Calculated properties

Within HSE06@PBE, Y$_2$GeSiO$_7$ [Cm] ([001] axis strained uniaxially by -1.5%) is found to have a computed band gap of 6.3 eV. Sn$_2$Si$_4$C$_3$Ge$_3$ [Cm] (-2.4% (010) biaxial strain) was studied in SCAN, where its computed band gap equals 0.0 eV.